{"compound": "the reaction Ru(C2H5)(CO)2* → Ru(CO)2* + C2H5* on Ru(10-11)", "method": "rev-vdW-DF2", "remark": "the barrier may be far too high, as the path may not begin at the reactant's lowest pose", "Ru-C distance in the transition state (breaking bond) [Å]": 2.92, "magnitude of the transition state's imaginary frequency (rigid slab) [cm-1]": 177, "net Bader charge on the adsorbate in the transition state [e]": -0.77, "zero-point correction to the forward barrier [eV]": -0.08}